{"compound": "Fe₄Si₃Ge", "space_group": "Im-3m", "method": "r²SCAN", "D_calc [g cm⁻³]": 7.493, "average nearest-neighbor distance [Å]": 2.392, "unit-cell parameter a [Å]": 5.524, "average distance from Si to its 8 nearest neighbors [Å]": 2.392, "average distance from Ge to its 8 nearest neighbors [Å]": 2.392}
{"compound": "Sc5AlN6", "space_group": "Cmmm", "system": "neutral Sc vacancy (site 2 of 3), 24-atom cell", "method": "MS1", "remark": "doubtful: the moment doesn't fit the electron count, so bands are partly filled on this k-mesh", "total spin magnetic moment of the cell [Bohr magnetons]": 2.067, "maximum local spin moment [Bohr magnetons]": 0.368}
{"compound": "Ti₂TaCo₃", "space_group": "P4/mmm", "method": "HSE06", "average DOS within approximately ±0.4 eV of the Fermi level [states/eV per atom]": 0.641}
{"compound": "KTlCl₂", "space_group": "R-3m", "system": "neutral interstitial hydrogen, 28-atom cell", "method": "AM05", "remark": "doubtful: differences from other cells or methods may come from unequal k-meshes, smearings or other settings", "maximum local spin moment [Bohr magnetons]": 0.302}